Simulation summary

| compound | symmetry | system | theory | result |
|---|---|---|---|---|
| 1T-CrTe2 | P-3m1 | sheet, 1 layer | PBE | DOS near E_F (about ±0.2 eV) 0.607 states/eV per atom; electron spin polarization in an energy window around E_F 65.47 %; maximum atom-resolved spin moment 2.756 μ_B |
| Rh2Sn | Pnma, No. 62 | (010) facet, t_film = 8.4 Å | r2SCAN | DOS near E_F (about ±0.2 eV) 0.793 states/eV per atom |
| Ge2Mo | - | film, in (001) orientation,, slab thickness of about 12 Å | r2SCAN | DOS near E_F (about ±0.2 eV) 0.495 states/eV per atom |
| AlTi | P-6m2, No. 187 | (11-20) facet, t_film = 7.1 Å | PBEsol | DOS near E_F (about ±0.2 eV) 0.910 states/eV per atom |